[HSE06] fluorine occupying one sulfur site in a single layer of 2H-MoS2 in vacuum with both in-plane lattice constants expanded by 2% (remark: such sites, shapes and spins missed their lab check): dNN(F–Mo), q = -1 = 2.17 angstrom, net Bader charge of F in the -1 charge state = -0.75 e